Ba2BiTaO6 (C2/m), +1% uniaxial strain along [100]
functional: PBEsol
static dielectric constant ε0: 74.5